polar orthorhombic HfO$_{2}$ [#29], Y$_\text{Hf}$–Y$_\text{Hf}$ center, charge -1, spin 1/2, about C1 symmetry, nucleus: O with 3 Hf at 2.05 to 2.28 Å, 2.37 Å from the atom with the most spin
functional: r2SCAN on HSE06 geometries
remark: this charge is never the stable one; the electron may be partly the host's own; in a test radical the isotropic part was over 25% off the all-electron value
isotropic hyperfine interaction with the oxygen-17 nucleus: -46.8 MHz
A$_{dip}$(¹⁷O) (A∥ = A$_{iso}$ + 2A_dip): -43.8 MHz

wurtzite ZnO [#186], Ag$_\text{Zn}$–V$_\text{O}$ center, M$_{tot}$ = 1 μ_B at q = 0, M$_{tot}$ = 0 μ_B at q = -1
functional: r2SCAN + one-dimensional multiphonon theory with HSE06 coupling
remark: one charge is never the lowest (negative U); from an extrapolated curve; other routes probably dominate; such values missed their lab check badly, and real capture can be far faster
hole trapping cross-section at 300 K, direct multiphonon mechanism, trap charge -1 before capture: 7.8e-16 cm²

polar orthorhombic (Pca21) Hf0.5Zr0.5O2 with N on 3.12% of the anion sites and F on 3.12% of the anion sites, stress-free, one quasi-random Hf16Zr16O60N2F2 cell
functional: DFT-r2SCAN
mean static relative permittivity at constant strain: 23.2
static relative permittivity ε$_{r}$ along the long axis a at constant strain: 20.4
low-frequency dielectric constant along [010], clamped cell: 24.5
static dielectric tensor component ε$_{33}$ at fixed strain, with 3 along the polar axis c: 24.8

gas-phase dissociative ionization e⁻ + V(NMe2)4 → V(NMe2)3 + NMe2⁺ (rearranged) + 2 e⁻
functional: B2GP-PLYP-D3(BJ)//ωB97X-D3(BJ)
remark: not checked against measurements
0 K thermochemical threshold energy: 9.08 eV

rutile SnO$_{2}$, F$_\text{O}$–Ga$_\text{Sn}$ center, charge +1, spin 1/2, about Cs symmetry, nucleus: O with 1 Ga at 2.18 Å and 2 Sn at 2.20 to 2.21 Å, with the most spin
functional: DFT-HSE06
spin-up minus spin-down p occupation in the atom's PAW sphere: 0.719 electrons

a single P adatom on monolayer 1T-PtSe2
functional: rev-vdW-DF2
remark: the same calculation in r2SCAN+rVV10 missed its lab check on barriers; the adatom is metastable, as it's lower once it enters or rearranges the surface; it may sink or react before it hops; the program warned about an electronic state
E$_{a}$ for hopping along the fast-diffusion direction: 1.015 eV

amorphous indium zinc oxide with an atomic In:Zn ratio of 1:5, O atom (neighbours Zn at 1.96 Å (which has 4 O), Zn at 1.97 Å (4 O), In at 2.18 Å (6 O), Zn at 2.35 Å (5 O)), pristine, quenched model 6, 1 eV broadening, energies calibrated against the measured ZnO peak
functional: r2SCAN with a full core hole
remark: not checked against measurements; a learned potential made the glass
oxygen K-edge photoabsorption cross section at peak 1 of 3: 0.92 Mb
O K-edge XAS peak cross-section (peak 2 of 3): 0.97 Mb
O K-edge absorption cross section at the 3rd of 3 peaks: 0.53 Mb

Rh [#225], randomly placed As atoms on Rh sites, mean over directions with stationary atoms, 12.0 defects for every 100 sites of the host lattice
functional: PBEsol + Kubo-Greenwood
residual electrical resistivity: 46.8 μΩ·cm
residual resistivity per unit defect concentration: 3.9 μΩ cm per % of sites

aqueous-phase H$_{3}$PO$_{4}$ attack that cleaves the Sn–O bond of the Sn-silicate model cluster SnF$_{3}$-OSi(OH)$_{3}$, explicit solvation by 3 further H2O, 1 mol dm⁻³ etchant, mechanism in which the metal first coordinates the new ligand
functional: r2SCAN-D4/SMD//B3LYP-D4
remark: this method missed its lab check; the change with temperature is unreliable; the metal has fewer neighbors than in many solids, so may react far more easily than its film; the metal may hold too few waters; ωB97M-V's barriers on metals are below measured ones; forms with a further bridge, which can be much lower, were left out
decadic logarithm of the Eyring–Polanyi rate per bond in s⁻¹ at 80 °C with etchant at 1 mol dm⁻³: 4.1
decadic logarithm of the Eyring–Polanyi rate per bond in s⁻¹ at 160 °C with etchant at 1 mol dm⁻³: 5.6

MgO [Fm-3m], F on O's site next to Ti on Mg's site, in its lowest form at each charge
functional: DFT-HSE06
remark: the pair may not be bound; not checked against measurements
Ω$_{rel}$ for q = +2 with E$_{F}$ at the valence-band maximum: 6.1 Å³
relaxation volume for q = +2, E$_{F}$ at the CBM: 26.7 Å³

surface reaction TiBr$_{4}$* + SiI$_{3}$* → TiBr$_{3}$* + SiBrI$_{3}$* on an Si-terminated (021) slab of C49-TiSi$_{2}$ (axes a < c < b)
functional: harmonic transition-state theory on RPBE//rev-vdW-DF2
remark: the surface itself rearranges; close to its periodic image, so may depend on the cell's size; only an estimate, as no saddle converged; further bonds break past the saddle
lg(k$_{rev}$/s⁻¹) at 300 °C, site-normalised, unit coverages: 0.4

reaction Al(iPr-amd)* → Al* + iPr-amd* on Al/Cu-terminated η2-CuAl(001) (axes b < c < a), iPr-amd: N,N'-diisopropylacetamidinate
functional: optB88-vdW//rev-vdW-DF2
remark: the same calculation in rev-vdW-DF2 missed its lab check
activation energy (E$_{a}$) relative to the adsorbed reactant state: 0.60 eV